Computed values

Calculations on Ga(Si) in Ti3FeAl3Si2 [P31m, no. 157] (1 in 6) with LAK yield a density of states N(E) averaged over approximately EF ± 0.4 eV of 0.620 states/eV per atom.

Calculations on IrCoZn6 [Pmm2] with BEEF-vdW yield a density of states N(E) averaged over approximately EF ± 0.4 eV of 0.436 states/eV per atom.